Task: estimate the r2SCAN result for orthorhombic AlNiCu (Imma) (remark: doubtful: two programs disagree under PBEsol).
Answer: Drude plasma energy ħω_p averaged over directions 4.546 eV

Q: What does rVV10 give for AlB2 (P6/mmm)?
A: The density of states N(E) averaged over approximately E_F ± 0.2 eV is 0.127 states/eV per atom.

Q: What does LAK give for Mg6IrAg2 (P-3m1)?
A: The density of states N(E) averaged over approximately E_F ± 0.2 eV is 0.360 states/eV per atom.

Task: estimate the PET-MAD-S 1.6 (machine-learned potential) result for monoclinic CuZr2 (C2/m) (P = 2.5 GPa).
Answer: lowest optical-branch frequency at the BZ center (negative for an imaginary mode) 85.84 1/cm

Q: What does PBEsol+DMFT give for orthorhombic NiP2 (Pnnm) (same cell size and shape as NiAs2)?
A: The largest screened d-shell local moment in the paramagnetic phase is 0.067 μ_B, the largest instantaneous d-shell moment m_inst is 1.064 μ_B and the quasi-particle mass in units of the bare band mass is 1.133.

Task: estimate the MN15-L result for hexagonal HfO (P-62m).
Answer: density of states N(E) averaged over approximately E_F ± 0.2 eV 0.021 states/eV per atom

Q: What does SevenNet-l3i5 (machine-learned potential) give for orthorhombic MnFeInGa (Pmmm) (remark: doubtful: it relaxed to a cell whose proportions differ from the given one's by over 8%)?
A: The lowest optical-branch frequency at the BZ center (negative for an imaginary mode) is 66.39 1/cm.

Task: estimate the GFN1-xTB (tight binding) result for BN (Fmm2) (+1.8% shear strain between [001] and [010]).
Answer: lowest optical-branch frequency at the BZ center (negative for an imaginary mode) 635.9 1/cm

Task: estimate the AM05 result for trigonal AgSnGaF6 (P312) (P = 10 GPa).
Answer: average volume per atom 13.2 A^3/atom

Q: What does SOGGA11-X give for monoclinic MnHgCl2 (C2/m)?
A: The total magnetic moment per atom is 0.00 Bohr magnetons per atom.

Task: estimate the PET-OMat-S (machine-learned potential) result for tetragonal RuRh2Pt (I-4m2) (+1.5% [001] uniaxial strain, lateral dimensions fixed).
Answer: lowest optical-branch frequency at the BZ center (negative for an imaginary mode) 138.9 1/cm

Q: What does PBEsol give for cubic Co2AlSi (Fm-3m) (remark: without LO-TO splitting)?
A: The highest Γ-point phonon frequency is 372 1/cm.

Q: What does r2SCAN give for orthorhombic SiSn (Imm2) (-4.5% [001] uniaxial strain, lateral dimensions fixed)?
A: The mean distance to the closest neighbouring atom is 2.453 Å, the shortest Si nearest-neighbour distance is 2.344 Å and the largest Si–ligand distance in the first coordination shell is 2.584 Å.

Task: estimate the r2SCAN result for NaIn2GaI4 (P2/m) (-0.75% uniaxial strain along [001]).
Answer: a-axis lattice constant 8.258 Å, lattice parameter b 4.744 Å, unit-cell edge length c 8.331 Å, theoretical density 4.466 g/cc, mean distance to the closest neighbouring atom 3.322 Å and shortest In nearest-neighbour distance 3.455 Å

Q: What does r2SCAN give for monoclinic Sr2YAlAg2Se6 (Cm)?
A: The computed lowest direct bandgap is 1.029 eV.

Task: estimate the PBEsol+D3(BJ) result for cubic CTe2 (Pa-3) (P = 6 GPa).
Answer: lowest optical-branch frequency at the BZ center (negative for an imaginary mode) -191.4 1/cm